First-principles data

| crystal | symmetry | theory | result |
|---|---|---|---|
| KCu₂F₇ | Immm | r2SCAN meta-GGA | largest local moment 1.12 μ_B; spontaneous magnetization 0.00 T; E(lowest non-FM order) − E(FM) -192 meV per magnetic atom |
| HfRhGa5 | P4/mmm | r2SCAN meta-GGA | V/N 16.7 Å^3/atom |